Compound	System	Theory	Remark	Energy cost of dividing into two surface-bound clusters with 3 and 3 atoms [eV]
a 6-atom Ir cluster on Cu(100)	lowest form found, unreacted with the surface	RPBE	the same calculation in r2SCAN+rVV10 missed its lab check; a larger cell may hold a lower, longer shape; rests on an intact structure that is metastable against reacting with the surface	2.05
Pt_6 adsorbed on pristine β-Mo2N(001)	lowest-lying isomer found, unreacted with the support	RPBE	the same calculation in r2SCAN+rVV10 missed its lab check; rests on an intact structure that is metastable against reacting with the surface; a cluster changed between flat and heaped in this method	0.89
6-atom nickel cluster adsorbed on θ-TaN(0001) whose next N sites are all filled by NH	lowest-lying isomer found, unreacted with the support	GGA-PBEsol	the same calculation in r2SCAN+rVV10 missed its lab check; a much lower form may have been missed; a larger cell may hold a lower, longer shape; rests on an intact structure that is metastable against reacting with the surface; the program warned about an electronic state; an idealized termination	1.02
a 6-atom Pd cluster on bare tetragonal W2N(001), of the β-Mo2N type	lowest form found, unreacted with the surface	r2SCAN+rVV10	this method missed its lab check; rests on an intact structure that is metastable against reacting with the surface; the slab's magnetism may be an artefact; the surface is metastable, as it has a lower form; the flat form isn't level	0.70
Rh_6 on single-layer MoS2	lowest-lying isomer found, unreacted with the support	rev-vdW-DF2	the same calculation in r2SCAN+rVV10 missed its lab check; rests on an intact structure that is metastable against reacting with the surface	1.98